formula, symmetry, functional, remark, ΔEf [eV per atom]
rhombohedral scandium selenide Sc₂Se₃, R3̄c, PBEsol, -, -1.7
trigonal tin platinum selenide SnPt₂Se₆, P3̄m1, OFR2, doubtful: it includes the strain energy of another functional's geometry, -0.4